DFT results

NiHCl* on Al/Ni-terminated NiAl(110) by rev-vdW-DF2 -> d_min(Ni–Al), adsorbate Ni to surface Al 2.31 angstrom, shortest nickel-nickel bond from adsorbate to surface 2.48 angstrom, d_min(Cl–Ni), adsorbate Cl to surface Ni 2.42 angstrom, d_min(H–Ni), adsorbate H to surface Ni 1.63 angstrom, Ni-Cl bond length of the adsorbed species 2.14 angstrom, Ni-H bond length of the adsorbed species 1.58 angstrom